Computed values

crystal; symmetry; method; result
rhombohedral Rb₃LiU₃Se₈; No. 166; r²SCAN+rVV10; "size of the spin moment per uranium atom with spin-orbit interaction included 1.87 μB; net μ_spin (SOC) 5.68 μB per formula unit"
monoclinic TlZnInS₃; No. 11; r²SCAN+rVV10; atomic volume 23.9 Å³/atom